Compound & Case & Functional & Remark & Result \\
\hline
amorphous mixed oxide of indium, gallium and zinc in the atomic proportions 1:3:2 & O atom (bonded to 1 In, 1 Ga and 2 Zn; 3.53 Å from the defect) at interstitial H (charge +1; as a hydroxyl; nearest metals Ga at 2.4 Å, Zn at 2.5 Å, Zn at 2.8 Å, Zn at 2.9 Å and Zn at 2.9 Å) & DFT (r2SCAN) & not checked against measurements; a learned potential made the glass; without the cell's charged background, about 0.2 eV higher per unit of positive charge; with the core hole its sign may differ & initial-state chemical shift of the O 1s binding energy from its mean in the defect-free film -0.27 eV; initial-state contribution to the O 1s binding energy shift, referenced to the same atom with no defect present 0.03 eV \\
amorphous mixed oxide of indium, gallium and zinc in the atomic proportions 2:1:1 & O atom (bonded to 3 In and 1 Zn; 3.94 Å from the defect) at interstitial H (charge -1; as H on metal; nearest metals In at 1.8 Å, Zn at 1.9 Å, Zn at 1.9 Å, Zn at 2.3 Å and Ga at 3.2 Å) & DFT (r2SCAN) & not checked against measurements; a learned potential made the glass; usually not the lowest form at this charge; without the cell's charged background, about 0.2 eV higher per unit of positive charge; with the core hole its sign may differ & initial-state chemical shift of the O 1s binding energy from its mean in the defect-free film 0.24 eV; initial-state contribution to the O 1s binding energy shift, referenced to the same atom with no defect present 0.05 eV \\
low-density a-InGaZnO4 model with ρ = 5.24 g·cm⁻³ & O atom (bonded to 1 In and 2 Ga; 2.91 Å from the defect) at interstitial H (charge +1; as a hydroxyl; nearest metals Zn at 2.4 Å, In at 2.5 Å, In at 2.7 Å, In at 2.7 Å and Zn at 3.6 Å) & DFT (r2SCAN) & not checked against measurements; a learned potential made the glass; without the cell's charged background, about 0.2 eV higher per unit of positive charge; with the core hole its sign may differ & initial-state chemical shift of the O 1s binding energy from its mean in the defect-free film 0.48 eV; initial-state contribution to the O 1s binding energy shift, referenced to the same atom with no defect present 0.01 eV \\
amorphous mixed oxide of indium, gallium and zinc in the atomic proportions 1:2:1 & O atom (bonded to 2 Ga and 1 Zn; to 3 Ga and 1 Zn without the defect; 3.81 Å from the defect) at an O vacancy holding two H (charge +2; as one H on metal and a hydroxyl; the missing O was bonded to 1 Ga and 3 Zn; nearest metals Zn at 1.8 Å, Zn at 1.9 Å, Zn at 2.1 Å, Ga at 2.4 Å and In at 3.4 Å) & DFT (r2SCAN) & not checked against measurements; a learned potential made the glass; without the cell's charged background, about 0.2 eV higher per unit of positive charge; with the core hole its sign may differ & initial-state chemical shift of the O 1s binding energy from its mean in the defect-free film -0.26 eV; initial-state contribution to the O 1s binding energy shift, referenced to the same atom with no defect present 0.29 eV \\
amorphous mixed oxide of indium, gallium and zinc in the atomic proportions 2:2:1 & O atom (bonded to 1 In, 1 Ga and 2 Zn; 3.76 Å from the defect) at interstitial H (charge +1; as a hydroxyl; nearest metals In at 2.6 Å, In at 2.8 Å, In at 2.9 Å, In at 3.0 Å and Ga at 3.1 Å) & DFT (r2SCAN) & not checked against measurements; a learned potential made the glass; without the cell's charged background, about 0.2 eV higher per unit of positive charge; with the core hole its sign may differ & initial-state chemical shift of the O 1s binding energy from its mean in the defect-free film -0.02 eV; initial-state contribution to the O 1s binding energy shift, referenced to the same atom with no defect present 0.05 eV \\
amorphous indium zinc oxide with an atomic In:Zn ratio of 1:1 & O atom (bonded to 2 In and 1 Zn; 2.74 Å from the defect) at interstitial H (charge +1; as a hydroxyl; nearest metals Zn at 2.5 Å, Zn at 2.6 Å, Zn at 2.6 Å, Zn at 2.7 Å and Zn at 2.7 Å) & DFT (r2SCAN) & not checked against measurements; a learned potential made the glass; the structure isn't a minimum in HSE06; includes a lasting rearrangement of the glass; without the cell's charged background, about 0.2 eV higher per unit of positive charge; with the core hole its sign may differ & initial-state chemical shift of the O 1s binding energy from its mean in the defect-free film -0.57 eV; initial-state contribution to the O 1s binding energy shift, referenced to the same atom with no defect present 0.13 eV \\
amorphous mixed oxide of indium, gallium and zinc in the atomic proportions 3:1:2 & O atom (neighbours In at 2.08 Å (which has 5 O), In at 2.10 Å (5 O), In at 2.16 Å (5 O)), quenched, defect-free, sample ID 1 & DFT (r2SCAN) & not checked against measurements; a learned potential made the glass & initial-state chemical shift of the O 1s binding energy from its mean in the defect-free film -0.08 eV \\
amorphous mixed oxide of indium, gallium and zinc in the atomic proportions 3:1:1 & O atom (bonded to 3 In and 1 Ga; 3.04 Å from the defect) at interstitial H (charge +1; as a hydroxyl; nearest metals In at 2.6 Å, In at 2.6 Å, In at 2.8 Å, In at 2.9 Å and In at 3.1 Å) & DFT (r2SCAN) & not checked against measurements; a learned potential made the glass; without the cell's charged background, about 0.2 eV higher per unit of positive charge; with the core hole its sign may differ & initial-state chemical shift of the O 1s binding energy from its mean in the defect-free film 0.09 eV; initial-state contribution to the O 1s binding energy shift, referenced to the same atom with no defect present 0.06 eV \\
amorphous In-Zn oxide (In:Zn = 2:1) & O atom (bonded to 2 In and 2 Zn; 3.26 Å from the defect) at an O vacancy holding one H (charge -1; as H on metal; the missing O was bonded to 3 In and 1 Zn; nearest metals In at 1.8 Å, In at 2.0 Å, Zn at 2.1 Å, In at 3.2 Å and In at 3.4 Å) & DFT (r2SCAN) & not checked against measurements; a learned potential made the glass; it may ionize in a larger cell; metals trap two of the electrons, and in HSE06 such forms are almost never as stable as charge +1; includes a lasting rearrangement of the glass; without the cell's charged background, about 0.2 eV higher per unit of positive charge; with the core hole its sign may differ & initial-state chemical shift of the O 1s binding energy from its mean in the defect-free film 0.16 eV; initial-state contribution to the O 1s binding energy shift, referenced to the same atom with no defect present 0.09 eV \\
amorphous indium zinc oxide with an atomic In:Zn ratio of 1:2 & O atom (neighbours Zn at 2.04 Å (which has 4 O), In at 2.06 Å (4 O), In at 2.13 Å (4 O); 1.87 Å from the defect) at an O vacancy (charge +2; the missing O was bonded to 4 In; nearest metals In at 2.1 Å, In at 2.2 Å, In at 2.4 Å, In at 2.8 Å and Zn at 3.0 Å) & DFT (r2SCAN) & not checked against measurements; a learned potential made the glass; includes a lasting rearrangement of the glass; without the cell's charged background, about 0.2 eV higher per unit of positive charge; with the core hole its sign may differ & initial-state chemical shift of the O 1s binding energy from its mean in the defect-free film 0.55 eV; initial-state contribution to the O 1s binding energy shift, referenced to the same atom with no defect present 0.70 eV \\
amorphous In-Ga-Zn oxide (In:Ga:Zn = 4:2:3) & O atom (bonded to 1 In, 1 Ga and 2 Zn; to 1 In, 1 Ga and 1 Zn without the defect; 3.01 Å from the defect) at interstitial H (charge +1; as a hydroxyl; nearest metals Zn at 2.4 Å, Zn at 2.5 Å, Zn at 2.6 Å, In at 2.8 Å and In at 3.6 Å) & DFT (r2SCAN) & not checked against measurements; a learned potential made the glass; includes a lasting rearrangement of the glass; without the cell's charged background, about 0.2 eV higher per unit of positive charge; with the core hole its sign may differ & initial-state chemical shift of the O 1s binding energy from its mean in the defect-free film 0.52 eV; initial-state contribution to the O 1s binding energy shift, referenced to the same atom with no defect present 0.42 eV \\
amorphous indium gallium oxide with an atomic In:Ga ratio of 1:1 & O atom (bonded to 2 In and 2 Ga; to 1 In and 2 Ga without the defect; 2.94 Å from the defect) at an O vacancy holding one H (charge +1; as H on metal; the missing O was bonded to 3 In; nearest metals In at 2.0 Å, In at 2.2 Å, In at 2.5 Å, Ga at 3.4 Å and In at 3.4 Å) & DFT (r2SCAN) & not checked against measurements; a learned potential made the glass; without the cell's charged background, about 0.2 eV higher per unit of positive charge; with the core hole its sign may differ & initial-state chemical shift of the O 1s binding energy from its mean in the defect-free film 0.34 eV; initial-state contribution to the O 1s binding energy shift, referenced to the same atom with no defect present 0.33 eV \\
a-Ga2O3 & O atom (bonded to 3 Ga; 3.27 Å from the defect) at interstitial H (charge +1; as a hydroxyl; nearest metals Ga at 2.4 Å, Ga at 2.4 Å, Ga at 2.7 Å, Ga at 2.7 Å and Ga at 2.7 Å) & DFT (r2SCAN) & not checked against measurements; a learned potential made the glass; without the cell's charged background, about 0.2 eV higher per unit of positive charge; with the core hole its sign may differ & initial-state chemical shift of the O 1s binding energy from its mean in the defect-free film 0.27 eV; initial-state contribution to the O 1s binding energy shift, referenced to the same atom with no defect present 0.16 eV \\
amorphous In-Ga oxide (In:Ga = 1:5) & O atom (bonded to 3 Ga; 3.83 Å from the defect) at an O vacancy (charge +2; the missing O was bonded to 3 Ga; nearest metals Ga at 2.0 Å, Ga at 2.2 Å, Ga at 2.3 Å, Ga at 3.2 Å and Ga at 3.9 Å) & DFT (r2SCAN) & not checked against measurements; a learned potential made the glass; without the cell's charged background, about 0.2 eV higher per unit of positive charge; with the core hole its sign may differ & initial-state chemical shift of the O 1s binding energy from its mean in the defect-free film 0.81 eV; initial-state contribution to the O 1s binding energy shift, referenced to the same atom with no defect present -0.19 eV \\
amorphous mixed oxide of indium, gallium and zinc in the atomic proportions 1:1:2 & O atom (bonded to 2 Ga and 1 Zn; 2.86 Å from the defect) at interstitial H (charge -1; as H on metal; nearest metals Ga at 1.6 Å, Ga at 2.4 Å, In at 2.4 Å, Zn at 2.5 Å and Zn at 3.2 Å) & DFT (r2SCAN) & not checked against measurements; a learned potential made the glass; usually not the lowest form at this charge; without the cell's charged background, about 0.2 eV higher per unit of positive charge; with the core hole its sign may differ & initial-state chemical shift of the O 1s binding energy from its mean in the defect-free film -0.42 eV; initial-state contribution to the O 1s binding energy shift, referenced to the same atom with no defect present -0.12 eV \\
amorphous mixed oxide of indium, gallium and zinc in the atomic proportions 4:1:1 & O atom (bonded to 2 In and 2 Zn; 3.23 Å from the defect) at an O vacancy (charge 0; the missing O was bonded to 3 In and 1 Zn; nearest metals In at 1.7 Å, In at 2.1 Å, Zn at 2.3 Å, In at 2.4 Å and Zn at 3.3 Å) & DFT (r2SCAN) & not checked against measurements; a learned potential made the glass; it may ionize in a larger cell; with the core hole its sign may differ & initial-state chemical shift of the O 1s binding energy from its mean in the defect-free film -0.30 eV; initial-state contribution to the O 1s binding energy shift, referenced to the same atom with no defect present -0.12 eV \\
amorphous In-Ga oxide (In:Ga = 3:1) & O atom (bonded to 2 In and 1 Ga; 3.45 Å from the defect) at an O vacancy (charge 0; the missing O was bonded to 2 In and 1 Ga; nearest metals Ga at 1.6 Å, In at 2.0 Å, In at 2.2 Å, Ga at 3.0 Å and In at 3.5 Å) & DFT (r2SCAN) & not checked against measurements; a learned potential made the glass; with the core hole its sign may differ & initial-state chemical shift of the O 1s binding energy from its mean in the defect-free film -0.10 eV; initial-state contribution to the O 1s binding energy shift, referenced to the same atom with no defect present -0.06 eV \\
amorphous mixed oxide of indium, gallium and zinc in the atomic proportions 1:3:6 & O atom (of a hydroxyl; neighbours Ga at 1.89 Å (which has 4 O), Zn at 2.00 Å (4 O); H at 0.969 Å; 0.97 Å from the defect) at interstitial H (charge +1; as a hydroxyl; nearest metals Ga at 2.4 Å, Zn at 2.4 Å, Ga at 2.6 Å, In at 2.9 Å and Ga at 3.1 Å) & DFT (r2SCAN) & not checked against measurements; a learned potential made the glass; without the cell's charged background, about 0.2 eV higher per unit of positive charge; with the core hole its sign may differ & initial-state chemical shift of the O 1s binding energy from its mean in the defect-free film 0.85 eV; initial-state contribution to the O 1s binding energy shift, referenced to the same atom with no defect present 1.72 eV \\
a-In2O3 & O atom (bonded to 4 In; 3.64 Å from the defect) at interstitial H (charge +1; as a hydroxyl; nearest metals In at 2.5 Å, In at 2.5 Å, In at 2.6 Å, In at 2.7 Å and In at 2.8 Å) & DFT (r2SCAN) & not checked against measurements; a learned potential made the glass; without the cell's charged background, about 0.2 eV higher per unit of positive charge; with the core hole its sign may differ & initial-state chemical shift of the O 1s binding energy from its mean in the defect-free film 0.54 eV; initial-state contribution to the O 1s binding energy shift, referenced to the same atom with no defect present 0.06 eV \\
amorphous In-Ga oxide (In:Ga = 1:2) & O atom (bonded to 1 In and 2 Ga; 3.37 Å from the defect) at an O vacancy holding two H (charge 0; as two H on metals; the missing O was bonded to 1 In and 2 Ga; nearest metals Ga at 1.9 Å, In at 2.4 Å, In at 3.1 Å, Ga at 3.3 Å and Ga at 3.4 Å) & DFT (r2SCAN) & not checked against measurements; a learned potential made the glass; includes a lasting rearrangement of the glass; with the core hole its sign may differ & initial-state chemical shift of the O 1s binding energy from its mean in the defect-free film -0.92 eV; initial-state contribution to the O 1s binding energy shift, referenced to the same atom with no defect present -0.03 eV \\
amorphous mixed oxide of indium, gallium and zinc in the atomic proportions 10:1:1 & O atom (bonded to 4 In; to 3 In without the defect; 3.73 Å from the defect) at an O vacancy holding one H (charge +1; as H on metal; the missing O was bonded to 3 In; nearest metals In at 1.9 Å, In at 2.2 Å, In at 2.8 Å, In at 3.3 Å and In at 3.6 Å) & DFT (r2SCAN) & not checked against measurements; a learned potential made the glass; without the cell's charged background, about 0.2 eV higher per unit of positive charge; with the core hole its sign may differ & initial-state chemical shift of the O 1s binding energy from its mean in the defect-free film 0.10 eV; initial-state contribution to the O 1s binding energy shift, referenced to the same atom with no defect present 0.11 eV \\
amorphous indium zinc oxide with an atomic In:Zn ratio of 1:3 & O atom (bonded to 4 Zn; 3.34 Å from the defect) at an O vacancy (charge 0; the missing O was bonded to 4 Zn; nearest metals Zn at 1.5 Å, Zn at 1.9 Å, Zn at 2.2 Å, Zn at 2.3 Å and Zn at 3.3 Å) & DFT (r2SCAN) & not checked against measurements; a learned potential made the glass; includes a lasting rearrangement of the glass; with the core hole its sign may differ & initial-state chemical shift of the O 1s binding energy from its mean in the defect-free film 0.13 eV; initial-state contribution to the O 1s binding energy shift, referenced to the same atom with no defect present 0.24 eV \\
amorphous mixed oxide of indium, gallium and zinc in the atomic proportions 5:1:3 & O atom (bonded to 2 In and 2 Zn; 3.45 Å from the defect) at interstitial H (charge -1; as H on metal; nearest metals Zn at 1.7 Å, In at 1.8 Å, Zn at 2.6 Å, Zn at 3.1 Å and Ga at 3.2 Å) & DFT (r2SCAN) & not checked against measurements; a learned potential made the glass; usually not the lowest form at this charge; without the cell's charged background, about 0.2 eV higher per unit of positive charge; with the core hole its sign may differ & initial-state chemical shift of the O 1s binding energy from its mean in the defect-free film 0.19 eV; initial-state contribution to the O 1s binding energy shift, referenced to the same atom with no defect present 0.12 eV \\
amorphous In-Ga oxide (In:Ga = 2:1) & O atom (bonded to 1 In and 2 Ga; to 2 In and 2 Ga without the defect; 3.91 Å from the defect) at interstitial H (charge -1; as H on metal; nearest metals In at 1.9 Å, In at 1.9 Å, Ga at 2.5 Å, Ga at 2.6 Å and In at 3.2 Å) & DFT (r2SCAN) & not checked against measurements; a learned potential made the glass; usually not the lowest form at this charge; includes a lasting rearrangement of the glass; without the cell's charged background, about 0.2 eV higher per unit of positive charge; with the core hole its sign may differ & initial-state chemical shift of the O 1s binding energy from its mean in the defect-free film -0.04 eV; initial-state contribution to the O 1s binding energy shift, referenced to the same atom with no defect present -0.07 eV \\